First-principles data

Calculations on an O atom (bonded to 2 Ga and 1 Zn; 2.72 Å from the defect) at interstitial H (charge -1; as H on metal; nearest metals Zn at 1.6 Å, Zn at 2.0 Å, Zn at 2.6 Å, Ga at 3.1 Å and Ga at 3.2 Å) in underdense amorphous InGaZnO4 of density 5.53 g/cm³ with r2SCAN (remark: such values missed their lab check; a learned potential made the glass; usually not the lowest form at this charge) yield a quadrupole coupling C_Q of ¹⁷O of -5.16 MHz and a field-gradient asymmetry η of 0.48.